Calculated properties

1. an O vacancy with added H near the interface of amorphous Al2O3 on β-Ga2O3(-201), 3.3 Å into the β-Ga2O3 from interface 1: HISS (remark: one site in one model; a metastable level in HSE06; the passivant doesn't stay bonded at the defect; the same calculation in HSE06 missed its lab check) ε(+3/+2) − E_VBM(β-Ga₂O₃) 3.72 eV, ε(+2/+1) − E_VBM(β-Ga₂O₃) 1.78 eV
2. an O vacancy with added H near the interface of amorphous SiO2 on β-Ga2O3(-201), 1.0 Å into the β-Ga2O3 from interface 1: TASK (remark: one site in one model; a metastable level in HSE06; the passivant doesn't stay bonded at the defect; an unsure charge correction; its depth differs with its charge; the same calculation in HSE06 missed its lab check) ε(+3/+2) − E_VBM(β-Ga₂O₃) 4.07 eV